First-principles data

Formula	Case	Functional	Remark	Result
the transition state of the gas-phase silylation Hf(N(CH3)2)4 + SiH2Cl2 → Hf(N(CH3)2)3(SiHCl2) + HN(CH3)2	singlet path, step 2 of 2	ωB97X-D3(BJ)	-	r(H–N) for the bond made in the reaction 1.02 Å; Mayer bond order (MBO) of the H–N bond created during the reaction 0.90
the transition state of the gas-phase reaction MoCp2 + Si(NH2)(OSiH3)3 → MoH(NHSi(OSiH3)3)Cp2	triplet path; second reactant: a molecular model of an amino group on oxide; surface modeled: silicon oxynitride	ωB97X-D3(BJ)	-	length of the breaking H–N bond 1.39 Å; Mayer bond order for the H-N bond being cleaved 0.30; incipient Mo–H bond distance 1.72 Å; Mayer bond order of the developing molybdenum–hydrogen bond 0.59; incipient Mo–N bond distance 2.17 Å; Mayer bond order of the developing molybdenum–nitrogen bond 0.38
gas-phase reaction MoO2(acac)2 + cyclo[NHSiH2NHSiH2] → MoO(cyclo[NSiH2NHSiH2])(acac)2(OH)	second reactant: a molecular model of a silazane ring of two Si; surface modeled: silicon nitride; acac: acetylacetonate	ωB97X-V	-	separation in the product of the hydrogen and nitrogen atoms whose bond was cleaved 3.57 Å; residual H···N Mayer bond order in the product after cleavage of that bond 0.00; r(Mo–N) for the bond formed in the product 1.91 Å; Mayer bond order of the new Mo-N bond in the product 1.10; r(H–O) for the bond formed in the product 1.02 Å; Mayer bond order of the new H-O bond in the product 0.84
reactant complex of the gas-phase reaction Mo(N(CH3)2)4 + Si(OH)(NH2)3 → Mo(OSi(NH2)3)(N(CH3)2)3 + HN(CH3)2	singlet; second reactant: a molecular model of a silanol on nitride; surface modeled: silicon nitride	ωB97X-D3(BJ)	spin-contaminated	r(H–N) for the bond made in the reaction 1.84 Å; Mayer bond order (MBO) of the H–N bond created during the reaction 0.07
the reactant complex of the gas-phase protolysis Co(Me-amd)2 + HCl → Co(Me-amd)Cl + HMe-amd	quartet; HMe-amd: N,N'-dimethylacetamidine, Me-amd: N,N'-dimethylacetamidinate	ωB97X-D3(BJ)	-	r(H–N) for the bond made in the reaction 1.60 Å; Mayer bond order (MBO) of the H–N bond created during the reaction 0.12